First-principles data

According to HSE06@PBE, the CsICl₂(112̄0) surface (R3̄m, No. 166) (6.0 Å film) has a CBM depth below vacuum of 3.4 eV.

According to rigid-ion Morse (force field), the (11-20) surface of MgZn2O3 (P3m1) (4.8 Å film) has a surface formation energy of 1.3 J/m².

At the DFT-PBEsol level, MnCoS₂ (P3̄m1, No. 164) shows a volume per atom of 12 Å3/atom.

At the DFT-PBEsol level, WMoSi₄ (P2₁/m, No. 11) shows a volume per atom of 13 Å3/atom.